Formula, Space group, System, experiment, Theory, Result
cubic perovskite KNiF3, Pm-3m, -2.4% uniaxial strain along [110], -, PBE, net magnetic moment 0.0 μB/atom
zirconium silicate (ZrSiO4), "P2/c, No. 13", -, "ZrSiO4 (zircon, I41/amd): density 4.6 g/cm³ (natural zircon sand grains)", PBE, density 4.409 g/cm³; mean distance to the nearest neighbour 1.824 Å; lattice constant a 5.317 Å; lattice constant b 5.379 Å; lattice constant c 5.431 Å; β of the conventional cell 117.3 °